Formula & Case & Theory & Remark & Thermochemical threshold at 0 K [eV] \\
\hline
gas-phase dissociative ionization e⁻ + SeH(OiPr) → SeH⁺ + OiPr + 2 e⁻ & - & CCSD(T)//ωB97X-D3(BJ) & not checked against measurements & 12.02 \\
dissociative attachment of a free electron to S(O)H2 (gas phase, products S(O)H⁻ and H) & - & ωB97M-V//ωB97X-D3(BJ) & not checked against measurements & 1.15 \\
gas-phase ion-pair formation e⁻ + HfCl2(NMe2)2 → HfCl2(NMe2)⁺ + NMe2⁻ + e⁻ & - & r²SCAN-D4//ωB97X-D3(BJ) & not checked against measurements & 10.36 \\
dissociation of an isolated VI2 molecule into VI and I⁻ upon capture of a free electron & - & ωB97M-V//ωB97X-D3(BJ) & not checked against measurements & 0.24 \\
gas-phase dissociative electron attachment e⁻ + GeHEt2 → GeHEt + C2H5⁻ & - & r²SCAN-D4//ωB97X-D3(BJ) & not checked against measurements & 2.39 \\
gas-phase dissociative electron attachment e⁻ + NiCl2(NMe3) → NiCl(NMe3) + Cl⁻ & - & ωB97M-V//ωB97X-D3(BJ) & not checked against measurements; an electronic state is unsure & -0.22 \\
the gas-phase dissociative ionization e⁻ + AlHMe2 → AlMe2 + H⁺ + 2 e⁻ & - & ωB97M-V//ωB97X-D3(BJ) & not checked against measurements & 17.14 \\
gas-phase dissociative ionization e⁻ + Te(SiMe3)Cl → Te(SiMe3) + Cl⁺ + 2 e⁻ & - & ωB97M-V//ωB97X-D3(BJ) & not checked against measurements & 15.58 \\
ionizing collision of an electron with a free NbO(OH)2 molecule producing Nb(OH)2 + O⁺ + 2e & - & r²SCAN-D4//ωB97X-D3(BJ) & not checked against measurements & 21.09 \\
gas-phase ion-pair formation e⁻ + Zr(NH2)(NMe2) → Zr(NMe2)⁺ (rearranged) + NH2⁻ + e⁻ & - & ωB97M-V//ωB97X-D3(BJ) & not checked against measurements; a ground state's spin is unsure; spin-contaminated & 9.32 \\
gas-phase electron–SbH2(NH2) collision process yielding the SbH(NH2)⁺ fragment ion, a neutral H atom and 2 free electrons & - & B2GP-PLYP-D3(BJ)//ωB97X-D3(BJ) & not checked against measurements & 9.78 \\
gas-phase dissociative ionization e⁻ + GaMe2(dmp) → GaMe(dmp) + CH3⁺ + 2 e⁻ & dmp: 3-dimethylaminopropyl & ωB97M-V//ωB97X-D3(BJ) & not checked against measurements & 13.08 \\
the gas-phase ion-pair formation e⁻ + HfH(NMe2)3 → Hf(NMe2)3⁺ + H⁻ + e⁻ & - & r²SCAN-D4//ωB97X-D3(BJ) & not checked against measurements & 8.01 \\
the gas-phase dissociative ionization e⁻ + Zr(MeCp)(OMe) → Zr(OMe)⁺ + MeCp + 2 e⁻ & - & r²SCAN-D4//ωB97X-D3(BJ) & not checked against measurements & 10.23 \\
the gas-phase dissociative ionization e⁻ + TiCp(NH2)3 → TiCp(NH2)2⁺ + NH2 + 2 e⁻ & - & PBE0-D3(BJ)//ωB97X-D3(BJ) & not checked against measurements & 9.28 \\
gas-phase electron–IrS2 collision process yielding the IrS⁺ fragment ion, a neutral S atom and 2 free electrons & - & PBE0-D3(BJ)//ωB97X-D3(BJ) & not checked against measurements & 12.83 \\
gas-phase dissociative ionization e⁻ + SiMe2Et → SiMeEt + CH3⁺ + 2 e⁻ & - & PBE0-D3(BJ)//ωB97X-D3(BJ) & not checked against measurements & 12.81 \\
gas-phase dissociative attachment (e + SnH3(OH) → OH⁻ + SnH3) & - & ωB97M-V//ωB97X-D3(BJ) & not checked against measurements & 2.12 \\
gas-phase dissociative ionization e⁻ + AlMe(OiPr) → Al(OiPr)⁺ + CH3 + 2 e⁻ & - & B2GP-PLYP-D3(BJ)//ωB97X-D3(BJ) & not checked against measurements & 9.79 \\
formation of the Cl⁺/CN⁻ ion pair in electron collisions with free ClCN molecules & parent molecule: cyanogen chloride & PBE0-D3(BJ)//ωB97X-D3(BJ) & not checked against measurements & 13.67 \\
gas-phase dissociative electron attachment e⁻ + GaEt2Cl → GaEtCl + C2H5⁻ & - & r²SCAN-D4//ωB97X-D3(BJ) & not checked against measurements & 3.10 \\
gas-phase dissociative ionization e⁻ + PCl2(NHMe) → PCl2 + NHMe⁺ (rearranged) + 2 e⁻ & - & PBE0-D3(BJ)//ωB97X-D3(BJ) & not checked against measurements & 9.27 \\
gas-phase dissociative ionization e⁻ + AlH3(NHMe2) → AlH2(NHMe2) + H⁺ + 2 e⁻ & - & r²SCAN-D4//ωB97X-D3(BJ) & not checked against measurements & 17.17 \\
dissociative attachment of a free electron to CrO3 (gas phase, products CrO2⁻ and O) & - & B2GP-PLYP-D3(BJ)//ωB97X-D3(BJ) & not checked against measurements; the double hybrid and the other functionals disagree & 3.67 \\
gas-phase dissociative electron attachment e⁻ + GaMe(OSiH3) → Ga(OSiH3)⁻ + CH3 & - & CCSD(T)//ωB97X-D3(BJ) & not checked against measurements & 0.78 \\
gas-phase electron-impact dissociative ionization e + HfCl3(NC4H8) → HfCl3⁺ + NC4H8 + 2e & ligand: pyrrolidino & B2GP-PLYP-D3(BJ)//ωB97X-D3(BJ) & not checked against measurements & 12.10 \\
gas-phase dissociative electron attachment e⁻ + Si2Me6 → SiMe2(SiMe3)⁻ + CH3 & - & CCSD(T)//ωB97X-D3(BJ) & not checked against measurements & 2.55 \\
ionizing collision of an electron with a free SiH4 molecule producing SiH3 + H⁺ + 2e & - & ωB97M-V//ωB97X-D3(BJ) & not checked against measurements & 17.37 \\
the gas-phase dissociative electron attachment e⁻ + CH3C≡CH → CH3CC + H⁻ & parent molecule: propyne & CCSD(T)//ωB97X-D3(BJ) & not checked against measurements & 4.97 \\
gas-phase dissociative ionization e⁻ + Rh(acac)(C2H4) → Rh(C2H4) + acac⁺ (rearranged) + 2 e⁻ & acac: acetylacetonato & B2GP-PLYP-D3(BJ)//ωB97X-D3(BJ) & not checked against measurements & 11.86 \\
dissociative attachment of a free electron to Mg(SiH3)Cl (gas phase, products Mg(SiH3)⁻ and Cl) & - & r²SCAN-D4//ωB97X-D3(BJ) & not checked against measurements & 3.68 \\
ionizing collision of an electron with a free SiOFBr molecule producing SiFBr + O⁺ + 2e & - & PBE0-D3(BJ)//ωB97X-D3(BJ) & not checked against measurements & 19.10 \\